DFT results

In-Ga-O in the amorphous phase (In:Ga at. ratio 2:1), In atom (bonded to 5 O at 2.11 to 2.24 Å), quenched, defect-free, sample ID 3
functional: HSE06 on r²SCAN geometries
remark: such values missed their lab check, which had only other elements; a learned potential made the glass
¹¹⁵In NMR quadrupolar coupling parameter C_Q: 135 MHz

a-In–Ga–Zn–O with cation ratio In:Ga:Zn = 1:3:6, Ga atom (bonded to 4 O at 1.84 to 1.87 Å), quenched, defect-free, sample ID 7
functional: HSE06 on r²SCAN geometries
remark: such values missed their lab check; a learned potential made the glass
⁷¹Ga NMR quadrupolar coupling parameter C_Q: 15.8 MHz

trigonal diniobium nitride in #162, In incorporated on the Nb sublattice
functional: optB86b-vdW on r²SCAN geometries
remark: not checked against measurements
dissolution energy of In with elemental bulk In and Nb as reference states: 3.01 eV

hydroxylated monoclinic ZrO₂ (-111) facet with 4.5 μ-OH groups per nm², surface O atom (bonded to 2 H and Zr; donating an H bond to O; 0.5 Å above the adsorbate-free surface's top heavy atom) beside reacted 2,2,6,6-tetramethyl-3,5-heptanedione (enol) (split into C11H19O2 (on Zr) and H (on O)), coverage = 0.56/nm2
functional: r²SCAN+rVV10
remark: other products may be lower
shortest O-H bond distance: 0.96 angstrom
length of the longest oxygen–hydrogen bond: 1.00 angstrom
O–Zr bond length: 2.30 angstrom
H-to-acceptor separation in the H bond donated to oxygen: 1.61 angstrom

amorphous HfO₂ surface with OH at an areal density of 6.7 nm⁻², O atom (bonded to H and C, and to Hf of the surface) of intact adsorbed tBuOH, coverage = 0.84/nm2
functional: HSE06 ΔSCF on r²SCAN+rVV10 geometries
remark: its lab check passed, but had no case like this; one small patch, and a learned potential made the glass
O 1s core ionization energy (relative to the vacuum level of the surface with no adsorbate, calibrated using one experimental peak): 537.99 eV
binding energy offset of the oxygen 1s photoemission peak from the substrate's own peak: 3.64 eV

tetragonal titanium trialuminide in #139, suspended 1.29 nm diameter [100]-oriented nanowire, Al3Ti-type (D022), 32 atoms per axial period, composition Al₂₄Ti₈
functional: PBEsol on rescaled r²SCAN geometries
density of states at the Fermi level: 0.707 states/(eV atom)

a-In–Ga–Zn–O with cation ratio In:Ga:Zn = 2:3:1, O atom (neighbours Ga at 1.88 Å (which has 4 O), Zn at 1.94 Å (4 O), In at 2.33 Å (5 O); 1.53 Å from the defect) at an O vacancy (charge +2; the missing O was bonded to 2 In, 1 Ga and 1 Zn; nearest metals Ga at 1.7 Å, Zn at 2.1 Å, In at 2.4 Å, In at 2.5 Å and In at 3.5 Å), 1 eV smearing, energy calibration from the experimental ZnO peak position
functional: r²SCAN with a full core hole
remark: such values missed their lab check; a learned potential made the glass; includes a lasting rearrangement of the glass
leading-edge position of the O K-edge XAS at σ_abs = 0.25 Mb: 531.69 eV
O K-edge XAS intensity-weighted average energy (IWAE, 528–548 eV): 537.90 eV
O K-edge absorption peak energy (single peak): 534.4 eV

Si₃H₈* → SiH₃SiH₂SiH₂* + H* on the Si-terminated tetragonal MoSi₂(112) surface with 4.0 PF₃/nm² preadsorbed, lateral cell area: 1.24 nm²
functional: optB88-vdW//rev-vdW-DF2
remark: the same calculation in rev-vdW-DF2 missed its lab check on clean surfaces' barriers; the layer has a lower arrangement that the search missed; the surface itself rearranges; counts from the reactant's rearranged layer; the top may be too high, as its layer is in a higher form than the reactant's; the search may have missed a lower arrangement of the layer
ETS − E(gas-phase reactant): -0.21 eV
transition-state destabilization relative to the clean surface, both energies referenced to the gas (positive = less stable): 0.05 eV